Computed values

Calculations on the isolated neutral Li–Hg diatomic system (lowest state found, E(AB) − E(A) − E(B)) with scalar-relativistic LDA (remark: not checked against measurements) yield a two-body interaction energy at 0.125 Å separation of 9860.5 eV, a two-body interaction energy at 0.15 Å separation of 6997.8 eV, a two-body interaction energy at 0.2 Å separation of 3878.7 eV, a two-body interaction energy at 0.25 Å separation of 2388.4 eV, a two-body interaction energy at 0.3 Å separation of 1578.2 eV and a two-body interaction energy at 0.35 Å separation of 1084.0 eV.